Simulation summary

| formula | symmetry | system | theory | remark | substitutional energy [eV] |
|---|---|---|---|---|---|
| rutile MnF₂ | - | Cr_Mn, 1/8 substitution | DFT-PBEsol | doubtful: it includes the strain energy of another functional's geometry | 0.4 |
| Li6F5Cl | P2/m | S substituting for F (site 2 of 3), 1 in 10 | DFT-PBE | - | 5.6 |
| Mg₃ZnTe₄ | P4̄3m | Cl_Te, 1/16 substitution | DFT-PBEsol | doubtful | 0.1 |
| Sc₂MnSe₄ | I4₁/amd | Sb_Mn, 1/4 substitution | DFT (LDA) | doubtful: it includes the strain energy of another functional's geometry | 1.1 |
| stishovite (SiO₂) | P4₂/mnm | F_O, 1/16 substitution | r²SCAN+rVV10 | - | 5.2 |
| HfZr₃CN₃ | R3m | Ta_Zr (site 2 of 3), 1/12 substitution | DFT-PBEsol | doubtful: it includes the strain energy of another functional's geometry | 1.0 |
| Zr₃O | R3̄c | P_O, 1/8 substitution | MACE-MPA-0 (machine-learned potential) | - | 3.9 |
| GaTe | - | Br substituting for Te in a sheet, 1 in 18 | DFT-PBE | - | 0.4 |
| WMoSi₄ | P2 | Ge_Si (site 4 of 8), 1/24 substitution | DFT-PBE | - | 0.7 |
| TiSiC2 | P3m1 | P substituting for C (site 6 of 6), 1 in 18 | MACE-MPA-0 (machine-learned potential) | - | -0.3 |
| NaLuS2 | R-3m | As substituting for S, 1 in 14 | WC | doubtful: it includes the strain energy of another functional's geometry | 3.5 |
| Ga3Al2As5 | Cm | Si substituting for Ga (site 1 of 3), 1 in 9 | DFT-PBEsol | doubtful: it relaxed to a cell whose proportions differ from the given one's by over 8% | 1.3 |